Calculated properties

compound, symmetry, case, theory, strain energy Es [meV atom⁻¹], τ_shear [GPa]
ordered PdGe0.5Si0.5, P2_1/m, "[001], [100] shear strain component = +1.5%", MACE-MPA-0 (machine-learned potential), 0.850, 1.168